Calculations on the (11-20) BeGaAsTe surface [R3m] with r2SCAN+rVV10 yield a surface energy of 0.75 J/m2. With r2SCAN+U, we obtain for the (11-1) LaCuO3 surface [C2/c] a surface energy of 0.78 J/m2. Calculations on TiGe3O8 [Pmmm] with hybrid DFT (HSE06) yield a volume of 9.6 Å³/atom. With DFT (PBEsol), we obtain for La2Zn3Al5 [P4mm] a formation energy of -0.44 eV/atom.